First-principles data

| Formula | Space group | System | Functional | Remark | V_rel (q = +3, EF = VBM) [Å^3] | Relaxation volume ΔV_rel of the +3 charge state, Fermi energy at the conduction band edge [Å^3] |
|---|---|---|---|---|---|---|
| rhombohedral LaAlO3 | R-3c | Cl on O's site next to a vacancy of O, in the lowest form on its migration path | PBEsol | rough, as the host's stress is far from linear; the pair may not be bound; a rival form or path lies close; not checked against measurements | 16.2 | 12.7 |